crystal & space group & method & volume [Å³/atom] \\
\hline
Ta3Se & Pm-3n & DFT-PBEsol & 17 \\